| Crystal | System | Theory | Shortest Cl–Cd bond length, q = +1 [angstrom] | Δr(Cl) from the lattice site, q = +1 [angstrom] | Shortest Cl–Cd bond length, q = -1 [angstrom] | Δr(Cl) from the lattice site, q = -1 [angstrom] |
|---|---|---|---|---|---|---|
| zinc-blende CdTe | Cl_{Te} | DD-RSH-CAM | 2.72 | 0.26 | 2.58 | 1.21 |